Computed values

| crystal | system | method | remark | result |
|---|---|---|---|---|
| an isolated pair of neutral Co and La atoms | lowest electronic state found, relative to the separate atoms | scalar-relativistic r2SCAN | not checked against measurements | E_int at R = 0.3 Å 9205.2 eV; E_int at R = 0.35 Å 6168.7 eV; E_int at R = 0.4 Å 4316.4 eV; E_int at R = 0.45 Å 3038.6 eV; E_int at R = 0.5 Å 2160.7 eV; E_int at R = 0.6 Å 1171.1 eV |
| ZrCl4 on a clean silicon (100) surface, p(2×2) reconstruction with asymmetric (buckled) dimers | molecular adsorption, coverage 0.85 nm⁻² | rev-vdW-DF2//r2SCAN+rVV10 | the same calculation in r2SCAN+rVV10 missed its lab check; partly dissociated, with a bond stretched by over 18%; at best metastable, as a reacted form is lower in r2SCAN+rVV10 | adsorption energy E_ads (negative = exothermic) -1.51 eV |
| gas-phase dissociative ionization e⁻ + CH2(SiMe3)2 → (CH3)3SiCH2Si(CH2)(CH3)2⁺ (rearranged) + H + 2 e⁻ | parent molecule: bis(trimethylsilyl)methane | ωB97M-V//ωB97X-D3(BJ) | not checked against measurements | minimum energy thermochemically required for the reaction at 0 K 10.06 eV |
| pair of neutral La and Hg atoms in vacuum | lowest-lying state found, classical elastic scattering, repulsive part of the interaction, La initially at rest, vs. Hg lab kinetic energy | scalar-relativistic r2SCAN | not checked against measurements | nuclear stopping power per unit atomic number density at 244 eV 707 eV Å²; nuclear stopping power per unit atomic number density at 733 eV 1390 eV Å²; nuclear stopping power per unit atomic number density at 2444 eV 2730 eV Å²; nuclear stopping power per unit atomic number density at 7332 eV 4620 eV Å² |
| pair of neutral S and Rh atoms in vacuum | lowest state found, impact parameter b = 0, vs. E_cm | scalar-relativistic CCSD(T) | not checked against measurements | distance of closest approach at 1 eV 1.608 Å; distance of closest approach at 3 eV 1.547 Å; distance of closest approach at 10 eV 1.414 Å; distance of closest approach at 30 eV 1.232 Å; distance of closest approach at 100 eV 1.000 Å; distance of closest approach at 300 eV 0.787 Å |
| amorphous oxide of In and Zn in the atomic ratio 5:1 | O atom (neighbours Zn at 2.06 Å (which has 5 O), In at 2.15 Å (5 O), In at 2.24 Å (6 O), In at 2.40 Å (5 O); 3.84 Å from the defect) at an O vacancy (charge 0; the missing O was bonded to 4 In; nearest metals In at 1.8 Å, In at 2.0 Å, In at 2.8 Å, In at 2.8 Å and In at 3.7 Å) | LAK ΔSCF on r2SCAN geometries | not checked against measurements; a learned potential made the glass; the structure isn't a minimum in HSE06; it may ionize in a larger cell; includes a lasting rearrangement of the glass | O 1s XPS binding energy shift vs. the mean over O atoms in the defect-free film -0.17 eV |
| pair of neutral Ti and Rb atoms in vacuum | most stable electronic state found, E = 0 for the dissociated atoms | scalar-relativistic CCSD(T) | not checked against measurements | E_int at R = 0.9 Å 203.8 eV; E_int at R = 1 Å 133.2 eV; E_int at R = 1.1 Å 89.26 eV; E_int at R = 1.2 Å 60.77 eV; E_int at R = 1.3 Å 41.71 eV; E_int at R = 1.4 Å 28.77 eV |
| reaction Ta(N(CH3)2)5(g) + 3/2 [AlH(CH3)2]3(g) → Al3Ta(s) + 3/2 Al(CH3)3(g) + 5 CH3NCH2(g) + 5/2 H2(g) + 9/2 CH4(g) | - | rev-vdW-DF2 | this method missed its lab check, putting depositions too far uphill | ΔE_el for the reaction 4.62 eV; Gibbs free energy of reaction at 200 °C and 1 bar partial pressure of each gas -3.27 eV; Gibbs free energy of reaction at 300 °C and 1 bar partial pressure of each gas -4.75 eV; Gibbs free energy of reaction at 400 °C and 1 bar partial pressure of each gas -6.23 eV |